Compound  Symmetry  Case  Method  Remark  KE(defect Si)/KE(mode)  Greater of the fractional contributions to the mode kinetic energy from the 2 P neighbours 2.32 Å away from the Si of the defect  Squared amplitude of the normalised mass-weighted eigenvector on a P atom 2.32 Å from the defect Si, smaller of 2 such values  Squared amplitude of the normalized mass-weighted eigenvector on an In atom close to the defect  Kinetic energy fraction of the mode localized on a P neighbor at 2.31 Å from the defect Si  Kinetic energy fraction of the mode localized on a P neighbor at 2.28 Å from the defect Si
zincblende InP  F-43m  Cd dopant on an In site adjacent to a Si dopant on an In site, charge 0, Cs symmetry, local vibrational mode: the 7th highest of 8 found about its light atoms, in a phonon gap  r²SCAN  further local modes may be missing  0.27  0.20  0.16  0.06  0.04  0.03